Crystal	Space group	Case	Method	γ_surf [J/m2]
Sc3HfOs8	P3m1, trigonal	(11-20) face	r²SCAN	2.68